First-principles data

Task: estimate the r²SCAN+SOC result for BaSrPdZn in No. 160.
Answer: heat of formation -0.47 eV/atom

Task: estimate the PET-OMat-S (machine-learned potential) result for ZrTaNiSi3 in No. 38 (remark: without LO-TO splitting).
Answer: maximum zone-center phonon frequency (no LO-TO splitting) 374 cm-1

Task: estimate the r2SCAN result for CaCuTeF in No. 129 ((001)-plane biaxial strain: -0.75%).
Answer: strain energy per atom 0.663 meV atom⁻¹ and mean in-plane stress σ∥ (positive = tensile) -0.768 GPa

Q: What does r2SCAN give for HfZrSn in No. 129 (remark: without LO-TO splitting)?
A: The maximum zone-center phonon frequency (no LO-TO splitting) is 195 cm-1.

Task: estimate the MACE-MPA-0+D3(BJ) (machine-learned potential) result for ZrCl3Br in Pmn21 (on the lattice of SnCl3Br).
Answer: lowest ω_opt(Γ) (< 0 if imaginary) 32.43 cm-1

Q: What does HSE06 give for NbZr2C in No. 63 ((010)-plane biaxial strain: +3%)?
A: The lowest ω_opt(Γ) (< 0 if imaginary) is -144.1 cm-1.

Q: What does optB88-vdW give for Al3Ru2 in No. 164?
A: The N(E) within ~0.2 eV of EF is 0.378 states/eV per atom.

Task: estimate the PBEsol+SOC result for LaCoCd5 in No. 123.
Answer: net spin moment 0.18 μB per atom